First-principles data

| Formula | Symmetry | Case | Theory | Remark | Result |
|---|---|---|---|---|---|
| TiNb₄Mn₅ | P4/mmm | - | r2SCAN | - | resistivity ρ_a at T = 300 K 5.6 micro-ohm cm; c-axis resistivity at 300 K 7.1 micro-ohm cm |
| Li₂SeO₄·H₂O | P2₁ | - | r2SCAN | - | average self-force constant of Li 77 N/m; average self-force constant of H 278 N/m; average self-force constant of Se 992 N/m; average self-force constant of O 337 N/m |
| AlZrSbO₆ | P4₂nm | n-type carriers | HSE06 with spin–orbit coupling | - | thermoelectric power at 300 K and a carrier density of 1e+18 cm⁻³ -496 μV K⁻¹; thermoelectric power at 300 K and a carrier density of 1e+19 cm⁻³ -300 μV K⁻¹; thermoelectric power at 300 K and a carrier density of 1e+20 cm⁻³ -128 μV K⁻¹; thermoelectric power at 300 K and a carrier density of 1e+21 cm⁻³ -42 μV K⁻¹ |
| CaMg₂F₆ | C2/m | at 600 K | r2SCAN | - | frequency below which phonons contribute 50% of κ_L in 100 nm grains 93 1/cm; frequency below which phonons contribute 90% of κ_L in 100 nm grains 355 1/cm |
| BiO₂ | C2/c | - | r2SCAN | - | phonon-induced slope of E_g(T) at 300 K without thermal expansion -0.65 meV/K; zero-point vibrational correction to the bandgap without lattice expansion -354 meV; explicit electron-phonon contribution to the E_g shift at 300 K (zero-point plus thermal) -471 meV |
| Ga₂MoO₆ | P4₂/mnm | - | r2SCAN | - | cell volume per atom 10.3 Å³ per atom |
| Li2BaSiS4 | I-42m | at 300 K | r2SCAN | - | size of cubic forces relative to harmonic forces in per cent for classical thermal motion 17; four-phonon scattering as a percentage of all scattering of heat-carrying phonons 6; coherence contribution to lattice thermal conductivity in percent 5 |
| rhombohedral SrUO₄ | - | holes in the valence band | r2SCAN with spin–orbit coupling | - | thermoelectric power at 600 K and a carrier density of 1e+18 cm⁻³ 810 μV K⁻¹; thermoelectric power at 600 K and a carrier density of 1e+19 cm⁻³ 611 μV K⁻¹; thermoelectric power at 600 K and a carrier density of 1e+20 cm⁻³ 413 μV K⁻¹; thermoelectric power at 600 K and a carrier density of 1e+21 cm⁻³ 216 μV K⁻¹ |
| beta-MgSO₄ | - | holes in the valence band | r2SCAN with spin–orbit coupling | - | thermoelectric power at 900 K and a carrier density of 1e+18 cm⁻³ 804 μV K⁻¹; thermoelectric power at 900 K and a carrier density of 1e+19 cm⁻³ 606 μV K⁻¹; thermoelectric power at 900 K and a carrier density of 1e+20 cm⁻³ 408 μV K⁻¹; thermoelectric power at 900 K and a carrier density of 1e+21 cm⁻³ 210 μV K⁻¹ |
| Ba₂SrS₃ | P-3m1 | holes in the valence band | HSE06 with spin–orbit coupling | - | thermoelectric power at 900 K and a carrier density of 1e+18 cm⁻³ 768 μV K⁻¹; thermoelectric power at 900 K and a carrier density of 1e+19 cm⁻³ 570 μV K⁻¹; thermoelectric power at 900 K and a carrier density of 1e+20 cm⁻³ 374 μV K⁻¹; thermoelectric power at 900 K and a carrier density of 1e+21 cm⁻³ 196 μV K⁻¹ |
| LaY₃S₆ | P2₁/m | - | r2SCAN | - | average self-force constant of La 112 N/m; average self-force constant of Y 134 N/m; average self-force constant of S 104 N/m |
| Mg6NiO8 | Fm-3m | at 600 K | r2SCAN+U | - | phonon frequency at which cumulative κ_lat reaches 50% of the total 129 1/cm; phonon frequency at which cumulative κ_lat reaches 90% of the total 395 1/cm |
| GeVO₄ | I4₁md | at 300 K | r2SCAN+U | - | a-axis lattice thermal conductivity 17 W/(m K); lattice thermal conductivity along [010] 17 W/(m K); c-axis lattice thermal conductivity 22 W/(m K) |
| CaSnO3 | Cmcm | - | r2SCAN | - | Fröhlich α for holes 5.5; electron Fröhlich coupling constant 1.5 |
| NaPrTiO4 | P4/nmm | - | r2SCAN | without LO-TO splitting | highest optical phonon frequency at Γ 909 1/cm |
| KPbVO₄ | Pnma | - | r2SCAN | has imaginary modes | frequency of the most unstable phonon mode -24 1/cm; frequency of the highest phonon mode 918 1/cm; highest LO phonon frequency at Γ 918 1/cm |